LaCdGeI (space group R-3m) by PET-OMat-S+D3(BJ) (machine-learned potential) => Hill-averaged shear modulus G_H 12.66 GPa, polycrystalline Young's modulus (Hill) 33.52 GPa, stiffness matrix element C11 82.79 GPa, stiffness matrix element C12 21.66 GPa, stiffness matrix element C13 14.44 GPa, stiffness matrix element C33 39.41 GPa